Calculated properties

[r2SCAN+SOC] In4PN2Sb (space group P-4m2): formation energy = 0.06 eV per atom
[LDA] HfV2O4 (space group I41/amd) (remark: doubtful: it includes the strain energy of another functional's geometry): formation energy = -2.86 eV per atom
[PBEsol] HfZrZn2Cu2Al2 (space group P-4m2): formation energy = -0.25 eV per atom
[HSE06] Zn2Hg2SSeTe2 (space group Fmm2): formation energy = -0.48 eV per atom
[PBEsol] SrO4 (space group C2/c): formation energy = -1.12 eV per atom
[SevenNet-0 (machine-learned potential)] Sr2La2Ag2SeS5 (space group Cm): formation energy = -1.62 eV per atom
[HSE06] Sc3In3GaN7 (space group R3m) (remark: doubtful: it includes the strain energy of another functional's geometry): formation energy = -0.75 eV per atom
[SCAN+rVV10] AlIn2GaPSb3 (space group Pm): formation energy = -0.13 eV per atom
[vdW-DF-cx] Ta2Ru3IrAl2 (space group P4mm) (remark: doubtful: it includes the strain energy of another functional's geometry): formation energy = -0.65 eV per atom
[LDA] Rh2Sb (space group P63/mmc): formation energy = -0.02 eV per atom
[PBEsol+D3(BJ)] Sb4Se3 (space group R-3m) (remark: doubtful: it includes the strain energy of another functional's geometry): formation energy = -0.15 eV per atom
[vdW-DF3-opt1] Pb4ZnS3Se2 (space group I4mm): formation energy = -0.56 eV per atom
[r²SCAN] FeSi (space group P6/mmm): formation energy = -0.14 eV per atom [expt.: FeSi (P213): formation enthalpy = -80.6 kJ/mol, or -0.418 eV/atom (298 K)]
[optB88-vdW] YZrB4 (space group P6/mmm), 1 + 1 superlattice: formation energy = -0.90 eV per atom
[SG4] K2FBr (space group R-3m): formation energy = -2.13 eV per atom
[PBEsol] Hf3TaTi6Ir2 (space group R3m): formation energy = -0.42 eV per atom